Computed values

| crystal | symmetry | case | method | remark | result |
|---|---|---|---|---|---|
| GeS | - | sheet, -3% biaxial strain in its plane | MACE-MPA-0 (machine-learned potential) | - | strain energy 12.77 meV atom⁻¹; avg. in-plane σ_2D (tension > 0) -1.845 N/m |
| MgN4Si2Zn | No. 4 | under biaxial strain of -0.75% in the (001) plane | DFT (PBEsol) | - | lattice parameter a 5.213 angstrom; unit-cell edge length b 4.983 angstrom; c 6.386 angstrom; crystal density 4.041 g/cm3; average nearest-neighbor distance ⟨d_NN⟩ 1.816 angstrom; minimum first-shell coordination distance d_min of Zn 2.027 angstrom |
| Zn2STe | P3m1 | P3m1 order with 38% unlike pairs | PBEsol+U | doubtful: it includes the strain energy of another functional's geometry | E − E(P3m1 order, 25% unlike pairs) 2.374 meV atom⁻¹ |
| D022 Al3Ta | - | - | DFT (PBE) | - | density of states within about 0.2 eV of the Fermi energy 0.165 states/eV per atom; ⟨v_F⟩ 3.444 10⁵ m/s |